Computed values

[DFT-r2SCAN] CaCuBi (P63mc), (10-10) surface, 15.9 Å film: electron affinity = 3.74 eV
[DFT-HSE06] KNaCd2Sb2 (P-3m1), (11-20) surface, 4.8 Å film: electron affinity = 2.69 eV